Computed values

Compound & Space group & System & Theory & Remark & N↑ − N↓ in the atom's Voronoi cell [electrons] \\
\hline
monoclinic HfO2 & P21/c & F on O's site next to Nb on Hf's site, charge -1, spin 1/2, on the O site with 3 Hf at a mean 2.08 Å, about C1 symmetry, nucleus: Nb with 6 O at 2.10 to 2.28 Å and 1 F at 2.24 Å, part of the defect and with the most spin & r2SCAN on HSE06 geometries & this charge is never the stable one & 0.938 \\